{"compound": "V_O filled by one H in amorphous In-Ge-O, In:Ge = 5:1", "system": "H bound to a pair of In atoms at distances of 1.85 and 2.04 Å, q = 0, no O closer to H than the one at 2.89 Å", "method": "DFT (r2SCAN)", "remark": "a learned potential made the glass", "QB(H) [e]": -0.46}